BaTiO3 (perovskite, 8 f.u. cell, 1 Na in place of Ba, 1 Nb in place of Ti), one special quasirandom structure, stress-free
functional: DFT (PBEsol)
remark: not checked against measurements
total energy relative to the perovskite end members (0.875 BaTiO3 + 0.125 NaNbO3): 29.4 meV per formula unit